Computed values

Crystal	System	Method	Remark	Most stable defect charge state with the Fermi energy at the amorphous In2O3 valence-band edge [e]	Stable charge state with the Fermi level at the conduction band minimum of a-In2O3 [e]
Al on In's site with added H near the interface of amorphous HfO2 on amorphous In2O3	3.0 Å into the amorphous In2O3 from interface 1	DFT (r2SCAN)	one site in one model; shallow levels aren't counted	3	1